DFT results

1. amorphous In-Ga-O with In:Ga = 2:1, O atom (bonded to 1 In and 2 Ga; 2.93 Å from the defect) at an O vacancy holding one H (charge +1; as H on metal; the missing O was bonded to 2 In and 2 Ga; nearest metals In at 1.9 Å, Ga at 2.0 Å, In at 2.1 Å, Ga at 2.9 Å and Ga at 3.6 Å): DFT-r2SCAN (remark: not checked against measurements; a learned potential made the glass; includes a lasting rearrangement of the glass; without the cell's charged background, about 0.2 eV higher per unit of positive charge; with the core hole its sign may differ) O 1s XPS binding energy shift (initial-state approximation) referenced to the mean of all O sites in the defect-free film 0.06 eV, initial-state ΔBE(O 1s) vs. the same atom without the defect -0.01 eV
2. amorphous In<sub>2</sub>O<sub>3</sub> (a-In<sub>2</sub>O<sub>3</sub>), O atom (bonded to 4 In; 2.78 Å from the defect) at an O vacancy holding one H (charge -1; as H on metal; the missing O was bonded to 4 In; nearest metals In at 1.9 Å, In at 2.2 Å, In at 2.4 Å, In at 2.4 Å and In at 3.4 Å): DFT-r2SCAN (remark: not checked against measurements; a learned potential made the glass; it may ionize in a larger cell; metals trap two of the electrons, and in HSE06 such forms are almost never as stable as charge +1; includes a lasting rearrangement of the glass; without the cell's charged background, about 0.2 eV higher per unit of positive charge; with the core hole its sign may differ) O 1s XPS binding energy shift (initial-state approximation) referenced to the mean of all O sites in the defect-free film 0.00 eV, initial-state ΔBE(O 1s) vs. the same atom without the defect 0.04 eV
3. amorphous In-Zn-O with In:Zn = 1:2, O atom (bonded to 1 In and 3 Zn; 3.33 Å from the defect) at an O vacancy (charge +2; the missing O was bonded to 2 In and 2 Zn; nearest metals Zn at 2.2 Å, In at 2.5 Å, Zn at 2.6 Å, In at 2.6 Å and Zn at 3.3 Å): DFT-r2SCAN (remark: not checked against measurements; a learned potential made the glass; without the cell's charged background, about 0.2 eV higher per unit of positive charge; with the core hole its sign may differ) O 1s XPS binding energy shift (initial-state approximation) referenced to the mean of all O sites in the defect-free film 0.55 eV, initial-state ΔBE(O 1s) vs. the same atom without the defect 0.35 eV
4. In-Ga-Zn oxide (amorphous, 3:1:1 metal atomic ratio), O atom (bonded to 3 In and 1 Ga; 2.66 Å from the defect) at an O vacancy with one H 2.8 Å away (charge -1; as H on metal; the missing O was bonded to 3 In; the metals nearest to the vacant site are In at 1.6 Å, In at 1.8 Å, In at 2.3 Å, In at 3.2 Å and Ga at 3.6 Å): DFT-r2SCAN (remark: not checked against measurements; a learned potential made the glass; it may ionize in a larger cell; metals trap two of the electrons, and in HSE06 such forms are almost never as stable as charge +1; without the cell's charged background, about 0.2 eV higher per unit of positive charge; with the core hole its sign may differ) O 1s XPS binding energy shift (initial-state approximation) referenced to the mean of all O sites in the defect-free film 0.03 eV, initial-state ΔBE(O 1s) vs. the same atom without the defect 0.23 eV
5. amorphous In-Ga oxide (In:Ga = 1:1), O atom (bonded to 1 In and 2 Ga; 3.79 Å from the defect) at interstitial H (charge -1; as H on metal; nearest metals In at 1.8 Å, In at 2.2 Å, In at 2.5 Å, Ga at 3.0 Å and Ga at 3.2 Å): DFT-r2SCAN (remark: not checked against measurements; a learned potential made the glass; usually not the lowest form at this charge; without the cell's charged background, about 0.2 eV higher per unit of positive charge; with the core hole its sign may differ) O 1s XPS binding energy shift (initial-state approximation) referenced to the mean of all O sites in the defect-free film 0.20 eV, initial-state ΔBE(O 1s) vs. the same atom without the defect -0.16 eV
6. amorphous Ga-Zn oxide (Ga:Zn = 5:1), O atom (bonded to 3 Ga; 2.81 Å from the defect) at an O vacancy (charge +2; the missing O was bonded to 3 Ga; nearest metals Ga at 1.7 Å, Ga at 2.4 Å, Ga at 2.7 Å, Ga at 2.9 Å and Ga at 3.2 Å): DFT-r2SCAN (remark: not checked against measurements; a learned potential made the glass; without the cell's charged background, about 0.2 eV higher per unit of positive charge; with the core hole its sign may differ) O 1s XPS binding energy shift (initial-state approximation) referenced to the mean of all O sites in the defect-free film 0.06 eV, initial-state ΔBE(O 1s) vs. the same atom without the defect 0.23 eV
7. amorphous In-Ga-Zn oxide (In:Ga:Zn = 1:3:6), O atom (bonded to 1 Ga and 3 Zn; 3.29 Å from the defect) at interstitial H (charge +1; as a hydroxyl; nearest metals Ga at 2.2 Å, Zn at 2.3 Å, Zn at 2.3 Å, Zn at 2.7 Å and Zn at 2.8 Å): DFT-r2SCAN (remark: not checked against measurements; a learned potential made the glass; includes a lasting rearrangement of the glass; without the cell's charged background, about 0.2 eV higher per unit of positive charge; with the core hole its sign may differ) O 1s XPS binding energy shift (initial-state approximation) referenced to the mean of all O sites in the defect-free film 0.46 eV, initial-state ΔBE(O 1s) vs. the same atom without the defect 0.01 eV
8. In-Ga-Zn oxide (amorphous, 2:3:1 metal atomic ratio), O atom (neighbours Ga at 1.89 Å (which has 4 O), Ga at 1.92 Å (4 O), Zn at 2.10 Å (4 O); 1.84 Å from the defect) at an O vacancy holding one H (charge +1; as H on metal; the missing O was bonded to 2 Ga and 1 Zn; nearest metals Ga at 1.7 Å, Zn at 2.2 Å, Ga at 2.2 Å, Zn at 2.8 Å and Ga at 3.2 Å): DFT-r2SCAN (remark: not checked against measurements; a learned potential made the glass; includes a lasting rearrangement of the glass; without the cell's charged background, about 0.2 eV higher per unit of positive charge; with the core hole its sign may differ) O 1s XPS binding energy shift (initial-state approximation) referenced to the mean of all O sites in the defect-free film 1.02 eV, initial-state ΔBE(O 1s) vs. the same atom without the defect 0.75 eV
9. amorphous In-Zn-O with In:Zn = 5:1, O atom (bonded to 4 In; 3.28 Å from the defect) at interstitial H (charge +1; as a hydroxyl; nearest metals In at 2.7 Å, Zn at 2.7 Å, In at 2.8 Å, In at 2.9 Å and In at 3.2 Å): DFT-r2SCAN (remark: not checked against measurements; a learned potential made the glass; includes a lasting rearrangement of the glass; without the cell's charged background, about 0.2 eV higher per unit of positive charge; with the core hole its sign may differ) O 1s XPS binding energy shift (initial-state approximation) referenced to the mean of all O sites in the defect-free film -0.18 eV, initial-state ΔBE(O 1s) vs. the same atom without the defect -0.13 eV
10. amorphous In-Zn-O with In:Zn = 2:1, O atom (bonded to 4 Zn; 3.57 Å from the defect) at interstitial H (charge -1; as a hydroxyl; nearest metals Zn at 2.4 Å, Zn at 2.5 Å, Zn at 2.5 Å, Zn at 2.6 Å and In at 3.0 Å): DFT-r2SCAN (remark: not checked against measurements; a learned potential made the glass; it may ionize in a larger cell; metals trap two of the electrons, and in HSE06 such forms are almost never as stable as charge +1; without the cell's charged background, about 0.2 eV higher per unit of positive charge; with the core hole its sign may differ) O 1s XPS binding energy shift (initial-state approximation) referenced to the mean of all O sites in the defect-free film -0.18 eV, initial-state ΔBE(O 1s) vs. the same atom without the defect -0.13 eV
11. In-Ga-Zn oxide (amorphous, 1:1:2 metal atomic ratio), O atom (bonded to 1 In and 2 Ga; 3.03 Å from the defect) at an O vacancy holding one H (charge +1; as H on metal; the missing O was bonded to 2 Ga and 1 Zn; nearest metals Ga at 1.7 Å, Zn at 2.1 Å, Ga at 2.4 Å, Zn at 3.5 Å and Zn at 3.6 Å): DFT-r2SCAN (remark: not checked against measurements; a learned potential made the glass; without the cell's charged background, about 0.2 eV higher per unit of positive charge; with the core hole its sign may differ) O 1s XPS binding energy shift (initial-state approximation) referenced to the mean of all O sites in the defect-free film 0.53 eV, initial-state ΔBE(O 1s) vs. the same atom without the defect 0.06 eV
12. amorphous Ga-Zn-O with Ga:Zn = 2:1, O atom (bonded to 3 Ga; 3.05 Å from the defect) at interstitial H (charge -1; as a hydroxyl; nearest metals Ga at 2.4 Å, Ga at 2.5 Å, Ga at 2.6 Å, Ga at 2.8 Å and Zn at 3.0 Å): DFT-r2SCAN (remark: not checked against measurements; a learned potential made the glass; metals trap two of the electrons; includes a lasting rearrangement of the glass; without the cell's charged background, about 0.2 eV higher per unit of positive charge; with the core hole its sign may differ) O 1s XPS binding energy shift (initial-state approximation) referenced to the mean of all O sites in the defect-free film 0.65 eV, initial-state ΔBE(O 1s) vs. the same atom without the defect 0.01 eV
13. In-Ga-Zn oxide (amorphous, 3:2:1 metal atomic ratio), O atom (bonded to 1 In and 2 Ga; 3.02 Å from the defect) at interstitial H (charge -1; as H on metal; nearest metals Ga at 1.5 Å, In at 2.3 Å, Ga at 3.4 Å, Ga at 3.7 Å and Zn at 3.8 Å): DFT-r2SCAN (remark: not checked against measurements; a learned potential made the glass; usually not the lowest form at this charge; includes a lasting rearrangement of the glass; without the cell's charged background, about 0.2 eV higher per unit of positive charge; with the core hole its sign may differ) O 1s XPS binding energy shift (initial-state approximation) referenced to the mean of all O sites in the defect-free film 0.01 eV, initial-state ΔBE(O 1s) vs. the same atom without the defect -0.14 eV
14. In-Ga-Zn oxide (amorphous, 2:1:1 metal atomic ratio), O atom (bonded to 3 In and 1 Ga; 2.61 Å from the defect) at an O vacancy holding one H (charge -1; as H on metal; the missing O was bonded to 2 In and 1 Ga; nearest metals In at 2.0 Å, In at 2.1 Å, Ga at 2.1 Å, Zn at 2.7 Å and Zn at 3.2 Å): DFT-r2SCAN (remark: not checked against measurements; a learned potential made the glass; it may ionize in a larger cell; metals trap two of the electrons, and in HSE06 such forms are almost never as stable as charge +1; without the cell's charged background, about 0.2 eV higher per unit of positive charge; with the core hole its sign may differ) O 1s XPS binding energy shift (initial-state approximation) referenced to the mean of all O sites in the defect-free film -0.26 eV, initial-state ΔBE(O 1s) vs. the same atom without the defect 0.03 eV
15. amorphous InGaZnO<sub>4</sub> (a-InGaZnO<sub>4</sub>), O atom (bonded to 3 In and 1 Zn; 2.70 Å from the defect) at an O vacancy with one H 2.7 Å away (charge -1; as H on metal; the missing O was bonded to 1 In and 3 Zn; the metals nearest to the vacant site are In at 1.4 Å, Zn at 2.2 Å, Zn at 2.4 Å, Zn at 3.0 Å and In at 3.2 Å): DFT-r2SCAN (remark: not checked against measurements; a learned potential made the glass; metals trap two of the electrons, and in HSE06 such forms are almost never as stable as charge +1; includes a lasting rearrangement of the glass; without the cell's charged background, about 0.2 eV higher per unit of positive charge; with the core hole its sign may differ) O 1s XPS binding energy shift (initial-state approximation) referenced to the mean of all O sites in the defect-free film 0.15 eV, initial-state ΔBE(O 1s) vs. the same atom without the defect -0.14 eV
16. amorphous In-Zn-O with In:Zn = 1:5, O atom (bonded to 1 In and 3 Zn; 3.16 Å from the defect) at interstitial H (charge -1; as a hydroxyl; nearest metals Zn at 2.4 Å, Zn at 2.5 Å, Zn at 2.7 Å, Zn at 2.8 Å and Zn at 2.8 Å): DFT-r2SCAN (remark: not checked against measurements; a learned potential made the glass; it may ionize in a larger cell; metals trap two of the electrons, and in HSE06 such forms are almost never as stable as charge +1; without the cell's charged background, about 0.2 eV higher per unit of positive charge; with the core hole its sign may differ) O 1s XPS binding energy shift (initial-state approximation) referenced to the mean of all O sites in the defect-free film 0.04 eV, initial-state ΔBE(O 1s) vs. the same atom without the defect 0.02 eV
17. amorphous In-Ga-Zn oxide (In:Ga:Zn = 4:1:1), O atom (bonded to 2 In and 1 Ga; 2.63 Å from the defect) at an O vacancy holding two H (charge +2; as one H on metal and a hydroxyl; the missing O was bonded to 3 In; nearest metals In at 2.1 Å, In at 2.1 Å, In at 2.2 Å, In at 3.0 Å and In at 3.5 Å): DFT-r2SCAN (remark: not checked against measurements; a learned potential made the glass; the structure isn't a minimum in HSE06; without the cell's charged background, about 0.2 eV higher per unit of positive charge; with the core hole its sign may differ) O 1s XPS binding energy shift (initial-state approximation) referenced to the mean of all O sites in the defect-free film 0.41 eV, initial-state ΔBE(O 1s) vs. the same atom without the defect 0.09 eV
18. In-Ga-Zn oxide (amorphous, 1:1:4 metal atomic ratio), O atom (bonded to 1 In and 3 Zn; 2.95 Å from the defect) at an O vacancy holding one H (charge -1; as H on metal; the missing O was bonded to 1 In and 3 Zn; nearest metals Zn at 1.7 Å, Zn at 1.9 Å, Zn at 2.0 Å, In at 2.4 Å and Zn at 3.6 Å): DFT-r2SCAN (remark: not checked against measurements; a learned potential made the glass; it may ionize in a larger cell; metals trap two of the electrons, and in HSE06 such forms are almost never as stable as charge +1; includes a lasting rearrangement of the glass; without the cell's charged background, about 0.2 eV higher per unit of positive charge; with the core hole its sign may differ) O 1s XPS binding energy shift (initial-state approximation) referenced to the mean of all O sites in the defect-free film 0.02 eV, initial-state ΔBE(O 1s) vs. the same atom without the defect -0.15 eV
19. amorphous In-Ga-O with In:Ga = 3:1, O atom (bonded to 4 In; to 5 In without the defect; 2.83 Å from the defect) at an O vacancy (charge 0; the missing O was bonded to 3 In and 1 Ga; nearest metals Ga at 1.6 Å, In at 2.0 Å, In at 2.3 Å, In at 2.7 Å and Ga at 3.4 Å): DFT-r2SCAN (remark: not checked against measurements; a learned potential made the glass; it may ionize in a larger cell; with the core hole its sign may differ) O 1s XPS binding energy shift (initial-state approximation) referenced to the mean of all O sites in the defect-free film 0.10 eV, initial-state ΔBE(O 1s) vs. the same atom without the defect 0.13 eV
20. amorphous In-Ga-O with In:Ga = 1:2, O atom (bonded to 3 Ga; 3.08 Å from the defect) at interstitial H (charge -1; as H on metal; nearest metals Ga at 1.7 Å, Ga at 1.9 Å, In at 3.3 Å, Ga at 3.4 Å and Ga at 3.4 Å): DFT-r2SCAN (remark: not checked against measurements; a learned potential made the glass; usually not the lowest form at this charge; without the cell's charged background, about 0.2 eV higher per unit of positive charge; with the core hole its sign may differ) O 1s XPS binding energy shift (initial-state approximation) referenced to the mean of all O sites in the defect-free film 0.06 eV, initial-state ΔBE(O 1s) vs. the same atom without the defect 0.02 eV
21. amorphous In-Zn-O with In:Zn = 1:3, O atom (bonded to 2 In and 2 Zn; 3.31 Å from the defect) at interstitial H (charge -1; as H on metal; nearest metals Zn at 1.6 Å, In at 1.9 Å, Zn at 2.7 Å, Zn at 3.0 Å and Zn at 3.1 Å): DFT-r2SCAN (remark: not checked against measurements; a learned potential made the glass; usually not the lowest form at this charge; without the cell's charged background, about 0.2 eV higher per unit of positive charge; with the core hole its sign may differ) O 1s XPS binding energy shift (initial-state approximation) referenced to the mean of all O sites in the defect-free film -0.04 eV, initial-state ΔBE(O 1s) vs. the same atom without the defect -0.04 eV
22. amorphous In-Zn-O with In:Zn = 1:1, O atom (bonded to 2 In and 2 Zn; 3.07 Å from the defect) at interstitial H (charge -1; as a hydroxyl; nearest metals Zn at 2.5 Å, Zn at 2.7 Å, In at 2.8 Å, In at 2.8 Å and In at 3.0 Å): DFT-r2SCAN (remark: not checked against measurements; a learned potential made the glass; it may ionize in a larger cell; metals trap two of the electrons, and in HSE06 such forms are almost never as stable as charge +1; without the cell's charged background, about 0.2 eV higher per unit of positive charge; with the core hole its sign may differ) O 1s XPS binding energy shift (initial-state approximation) referenced to the mean of all O sites in the defect-free film -0.21 eV, initial-state ΔBE(O 1s) vs. the same atom without the defect -0.13 eV
23. amorphous Ga-Zn-O with Ga:Zn = 1:2, O atom (bonded to 1 Ga and 3 Zn; 3.42 Å from the defect) at an O vacancy holding one H (charge +1; as H on metal; the missing O was bonded to 1 Ga and 2 Zn; nearest metals Ga at 1.7 Å, Zn at 1.9 Å, Zn at 3.3 Å, Zn at 3.3 Å and Ga at 3.3 Å): DFT-r2SCAN (remark: not checked against measurements; a learned potential made the glass; without the cell's charged background, about 0.2 eV higher per unit of positive charge; with the core hole its sign may differ) O 1s XPS binding energy shift (initial-state approximation) referenced to the mean of all O sites in the defect-free film 0.19 eV, initial-state ΔBE(O 1s) vs. the same atom without the defect -0.17 eV
24. In-Ga-Zn oxide (amorphous, 1:3:2 metal atomic ratio), O atom (bonded to 2 Ga and 1 Zn; 2.87 Å from the defect) at an O vacancy with one H 2.6 Å away (charge -1; as H on metal; the missing O was bonded to 1 Ga and 3 Zn; the metals nearest to the vacant site are Ga at 1.5 Å, Zn at 1.7 Å, Zn at 1.8 Å, Zn at 3.0 Å and Ga at 3.3 Å): DFT-r2SCAN (remark: not checked against measurements; a learned potential made the glass; metals trap two of the electrons, and in HSE06 such forms are almost never as stable as charge +1; without the cell's charged background, about 0.2 eV higher per unit of positive charge; with the core hole its sign may differ) O 1s XPS binding energy shift (initial-state approximation) referenced to the mean of all O sites in the defect-free film 0.22 eV, initial-state ΔBE(O 1s) vs. the same atom without the defect 0.01 eV
25. amorphous Ga-Zn oxide (Ga:Zn = 1:5), O atom (bonded to 4 Zn; 3.34 Å from the defect) at an O vacancy holding two H (charge 0; as two H on metals; the missing O was bonded to 4 Zn; nearest metals Zn at 1.6 Å, Zn at 2.1 Å, Zn at 2.1 Å, Zn at 2.7 Å and Zn at 3.5 Å): DFT-r2SCAN (remark: not checked against measurements; a learned potential made the glass; includes a lasting rearrangement of the glass; with the core hole its sign may differ) O 1s XPS binding energy shift (initial-state approximation) referenced to the mean of all O sites in the defect-free film 0.16 eV, initial-state ΔBE(O 1s) vs. the same atom without the defect 0.11 eV
26. In-Ga-Zn oxide (amorphous, 4:2:3 metal atomic ratio), O atom (bonded to 1 In, 2 Ga and 1 Zn; 2.97 Å from the defect) at an O vacancy with one H 3.4 Å away (charge -1; as H on metal; the missing O was bonded to 1 In, 1 Ga and 2 Zn; the metals nearest to the vacant site are In at 1.4 Å, In at 2.1 Å, In at 2.1 Å, Zn at 3.0 Å and Ga at 3.4 Å): DFT-r2SCAN (remark: not checked against measurements; a learned potential made the glass; metals trap two of the electrons, and in HSE06 such forms are almost never as stable as charge +1; without the cell's charged background, about 0.2 eV higher per unit of positive charge; with the core hole its sign may differ) O 1s XPS binding energy shift (initial-state approximation) referenced to the mean of all O sites in the defect-free film 0.89 eV, initial-state ΔBE(O 1s) vs. the same atom without the defect -0.08 eV
27. In-Ga-Zn oxide (amorphous, 1:4:1 metal atomic ratio), O atom (bonded to 1 In, 1 Ga and 1 Zn; 3.18 Å from the defect) at interstitial H (charge +1; as a hydroxyl; nearest metals Ga at 2.4 Å, In at 2.7 Å, Ga at 3.0 Å, Zn at 3.1 Å and Ga at 3.4 Å): DFT-r2SCAN (remark: not checked against measurements; a learned potential made the glass; without the cell's charged background, about 0.2 eV higher per unit of positive charge; with the core hole its sign may differ) O 1s XPS binding energy shift (initial-state approximation) referenced to the mean of all O sites in the defect-free film -0.19 eV, initial-state ΔBE(O 1s) vs. the same atom without the defect 0.11 eV
28. In-Ga-Zn oxide (amorphous, 5:1:3 metal atomic ratio), O atom (bonded to 1 Ga and 3 Zn; 3.20 Å from the defect) at an O vacancy (charge 0; the missing O was bonded to 3 In and 1 Zn; nearest metals Zn at 1.7 Å, In at 2.0 Å, In at 2.2 Å, In at 2.8 Å and Zn at 3.0 Å): DFT-r2SCAN (remark: not checked against measurements; a learned potential made the glass; it may ionize in a larger cell; with the core hole its sign may differ) O 1s XPS binding energy shift (initial-state approximation) referenced to the mean of all O sites in the defect-free film 0.00 eV, initial-state ΔBE(O 1s) vs. the same atom without the defect -0.01 eV
29. amorphous In-Ga oxide (In:Ga = 1:5), O atom (bonded to 1 In and 2 Ga; 3.23 Å from the defect) at an O vacancy (charge 0; the missing O was bonded to 3 Ga; nearest metals Ga at 1.5 Å, Ga at 1.8 Å, Ga at 2.4 Å, Ga at 2.9 Å and In at 3.6 Å): DFT-r2SCAN (remark: not checked against measurements; a learned potential made the glass; with the core hole its sign may differ) O 1s XPS binding energy shift (initial-state approximation) referenced to the mean of all O sites in the defect-free film -0.68 eV, initial-state ΔBE(O 1s) vs. the same atom without the defect -0.04 eV
30. In-Ga-Zn oxide (amorphous, 10:1:1 metal atomic ratio), O atom (bonded to 3 In; 3.95 Å from the defect) at interstitial H (charge -1; as H on metal; nearest metals In at 1.9 Å, In at 2.0 Å, Zn at 2.5 Å, In at 3.0 Å and In at 3.6 Å): DFT-r2SCAN (remark: not checked against measurements; a learned potential made the glass; usually not the lowest form at this charge; without the cell's charged background, about 0.2 eV higher per unit of positive charge; with the core hole its sign may differ) O 1s XPS binding energy shift (initial-state approximation) referenced to the mean of all O sites in the defect-free film -0.31 eV, initial-state ΔBE(O 1s) vs. the same atom without the defect -0.05 eV
31. amorphous In-Ga-Zn oxide (In:Ga:Zn = 3:1:2), O atom (bonded to 1 In and 3 Zn; 3.48 Å from the defect) at an O vacancy holding one H (charge -1; as H on metal; the missing O was bonded to 1 In, 1 Ga and 2 Zn; nearest metals Ga at 2.0 Å, Zn at 2.1 Å, Zn at 2.1 Å, In at 2.5 Å and Ga at 3.3 Å): DFT-r2SCAN (remark: not checked against measurements; a learned potential made the glass; it may ionize in a larger cell; metals trap two of the electrons, and in HSE06 such forms are almost never as stable as charge +1; without the cell's charged background, about 0.2 eV higher per unit of positive charge; with the core hole its sign may differ) O 1s XPS binding energy shift (initial-state approximation) referenced to the mean of all O sites in the defect-free film -0.17 eV, initial-state ΔBE(O 1s) vs. the same atom without the defect -0.19 eV
32. amorphous Ga<sub>2</sub>O<sub>3</sub> (a-Ga<sub>2</sub>O<sub>3</sub>), O atom (bonded to 3 Ga; 3.23 Å from the defect) at an O vacancy (charge +2; the missing O was bonded to 3 Ga; nearest metals Ga at 1.9 Å, Ga at 1.9 Å, Ga at 2.0 Å, Ga at 3.1 Å and Ga at 3.2 Å): DFT-r2SCAN (remark: not checked against measurements; a learned potential made the glass; without the cell's charged background, about 0.2 eV higher per unit of positive charge; with the core hole its sign may differ) O 1s XPS binding energy shift (initial-state approximation) referenced to the mean of all O sites in the defect-free film 0.28 eV, initial-state ΔBE(O 1s) vs. the same atom without the defect 0.08 eV